First-principles data

| formula | space group | theory | result |
|---|---|---|---|
| Ca₂O₅W | No. 14 | DFT-r2SCAN | bulk modulus K 123 GPa |
| Br₆Rb₂V | No. 71 | r2SCAN+U+rVV10 | electron effective mass along a 0.78 m₀; electron effective mass along [010] 2.1 m₀; conduction-band effective mass along c 6.3 m₀ |
| CoPdCl4 | C2/c | r2SCAN+U+rVV10 | CBM effective mass 2.10 m₀ |
| Fe₂Ga₆Sc₃ | No. 62 | DFT-r2SCAN | Bader partial charge averaged over Sc sites 1.47 e; Bader partial charge averaged over Fe sites -0.26 e; Bader partial charge averaged over Ga sites -0.65 e |